First-principles data

At the GGA-PBE level, Ta3Al5 in Pmmm (+1.8% shear strain between [010] and [100]) shows an average nearest-neighbor distance ⟨dNN⟩ of 2.769 Å, a distance from tantalum to the closest atom in its first coordination shell of 2.738 Å and a longest Ta–neighbour distance in the first coordination sphere of 3.015 Å.
At the GGA-PBEsol level, the molybdenum tungsten nitride Mo2WN3 in P-6m2 shows a ρ of 11.61 g/cm^3, an average nearest-neighbor distance ⟨dNN⟩ of 2.152 Å, a lattice parameter a of 2.845 Å, a c of 8.526 Å and an average W-site bond length (6 nearest neighbors) of 2.141 Å.
According to B3LYP, thortveitite-type indium disilicate has a calculated direct gap Eg,dir of 4.739 eV.
According to LDA, Mn2P2O7 (manganese pyrophosphate) in P21/c ((001)-plane biaxial strain: +1.6%) (remark: not the ground state) has an electron effective mass of 2.95 mₑ.
According to optB86b-vdW, a sheet of Sn2PtS2Se4 has an electron affinity of 4.80 eV.
At the LDA level, AlSc2Ga3PN5 in P3 ((11-20)-plane biaxial strain: +3%) shows an electron effective mass of 0.72 mₑ.
At the PET-OMat-S (machine-learned potential) level, the indium gallium aluminum phosphide InGaAlP3 in P3m1 shows a G_Hill of 40.09 GPa, an E_Hill of 101.2 GPa, an elastic stiffness coefficient c11 of 128.6 GPa, an elastic stiffness coefficient c12 of 42.96 GPa, an elastic stiffness coefficient c13 of 37.08 GPa and an elastic stiffness coefficient c33 of 148.0 GPa.
According to r²SCAN, HfWSi4 in P2/c has a DOS near EF (about ±0.4 eV) of 0.280 states/eV per atom.
At the GGA-PBEsol level, LaLuO3 (lanthanum lutetium oxide) in P3m1 (ε_biax = +1.5% in the (0001) plane, all other strains zero) shows a lowest ω_opt(Γ) (< 0 if imaginary) of 95.87 cm-1 and an ε∞ (isotropic average) of 4.580.
According to LDA, the Li-Cr-Zn compound Li3Cr2Zn3 in P4mm has a net magnetic moment μ of 0.95 μ_B/atom.
At the GGA-PBEsol level, the zirconium manganese aluminum arsenide ZrMn6Al3As3 in P-6m2 shows a lattice parameter a of 4.998 Å, a c of 8.266 Å, a ρ of 6.747 g/cm^3 and an average nearest-neighbor distance ⟨dNN⟩ of 2.532 Å.
At the HSE06 level, LuNbO4 (lutetium niobate) in P-4m2 (under 20 GPa pressure) shows a calculated band gap of 2.82 eV.